Calculated properties

formula, symmetry, case, method, net spin moment of the cell [μB], largest spin moment on one atom [μB]
CsGaH4, Pnma, "point defect Sn_Ga, 12.5% Sn doping", r2SCAN meta-GGA, 1, 0.180